ScRuGa (space group Cmcm) by HSE06 => min. optical phonon freq. at Γ (imag. as negative) 126.5 1/cm
Cd5HgS4Te2 (space group P1, no. 1) by GGA-PBEsol => Debye temperature from elastic constants 184.9 K
Ta2CTe2 (space group R-3m) by LDA (remark: without LO-TO splitting) => highest optical phonon frequency at Γ 593 1/cm
KMg2Cd2Sb3 (space group R-3m, no. 166) by r²SCAN => density 4.580 g/cm3, mean distance to the closest neighbouring atom 2.920 Å, unit cell dimension a 4.735 Å, cell length c 37.97 Å, average distance from the Sb site to the atoms in its nearest-neighbour shell 2.937 Å
stannite-type Cu2HgGeTe4 by r2SCAN+SOC (remark: doubtful: it includes the strain energy of another functional's geometry) => formation energy -0.15 eV/atom
Pb5S3Te2 (space group C2/m) by optB88-vdW (remark: doubtful) => conduction-band effective mass 0.15 m0
NaCl-type ScS, under uniaxial strain of +3.6% in the [110] direction by PET-OMat-S (machine-learned potential) (remark: without LO-TO splitting) => highest optical phonon frequency at Γ 310 1/cm
AgAuZnGeTe4 (space group I-4, no. 82), using the AgAuCdGeTe4 cell parameters by GGA-PBEsol => min. optical phonon freq. at Γ (imag. as negative) 29.84 1/cm
NbIO4F2 (space group P1) by r2SCAN+D3(BJ) => polycrystalline shear modulus in the Voigt-Reuss-Hill approximation 24.26 GPa, E_VRH 55.65 GPa, highest phonon frequency at q = 0 for the cell used in the calculation 928.4 1/cm, Poisson's ratio (Voigt–Reuss–Hill average) 0.147, longitudinal wave velocity of the polycrystalline aggregate 3.596 km/s, transverse elastic wave velocity in the polycrystal 2.313 km/s
Ta2ZnAl (space group I4/mmm, no. 139), using the Ta2AuAl cell parameters by SCAN => mean density of states in a window of roughly ±0.2 eV centred on EF 0.409 states/eV per atom
ZrNbRuN3 (space group P6322, no. 182) by r²SCAN => calculated energy gap 0.00 eV
Ga4P2AsSb (space group Pmm2, no. 25) by GGA-PBEsol => Debye temperature from elastic constants 346.5 K
La2SbTe (space group R3m) by HSE06 => calculated energy gap 0.00 eV
Ga3AlAs2Sb2 (space group R3m, no. 160), under uniaxial strain of +1% in the [1-100] direction by MACE-MPA-0 (machine-learned potential) => min. optical phonon freq. at Γ (imag. as negative) 40.58 1/cm
Mg2Pb4Se5Te (space group P3m1, no. 156) by HISS => conduction-band effective mass 0.46 m0
Ir2In2B (space group Immm, no. 71), 1.5 GPa by GGA-PBEsol => mean density of states in a window of roughly ±0.2 eV centred on EF 0.320 states/eV per atom
SiSn (space group P-6m2, no. 187) by PET-OMAD-S (machine-learned potential) => volume per atom 26.8 A^3/atom
Zr2Co2NiIr (space group C2/m) by GGA-PBEsol (remark: without LO-TO splitting) => highest optical phonon frequency at Γ 319 1/cm
YInGaAlAs4 (space group Pm) by r²SCAN => orientationally averaged effective hole mass (harmonic average) 0.794 m0
LaLuScMg3 (space group I4/mmm, no. 139) by HSE06 => volume per atom 27.0 A^3/atom
Mg4InGaSb2N8 (space group Pm, no. 6) by LDA (remark: doubtful: it includes the strain energy of another functional's geometry) => ΔH_mix relative to Mg2InSbN4 (Pmn21) and Mg2GaSbN4 (Pmn21) 7.801 meV atom⁻¹
KHClI (space group Pm, no. 6), 2 GPa by PET-OMat-S (machine-learned potential) => volume per atom 28.5 A^3/atom
RuRh2Zn (space group I-4m2, no. 119) by LDA => mean density of states in a window of roughly ±0.2 eV centred on EF 0.962 states/eV per atom, average Fermi velocity 3.464 10⁵ m/s
TaIrSn (space group F-43m) by GGA-PBEsol => Poisson's ratio (Voigt–Reuss–Hill average) 0.323, longitudinal wave velocity of the polycrystalline aggregate 4.688 km/s, transverse elastic wave velocity in the polycrystal 2.399 km/s, Debye temperature from elastic constants 297.3 K, orientationally averaged effective hole mass (harmonic average) 0.690 m0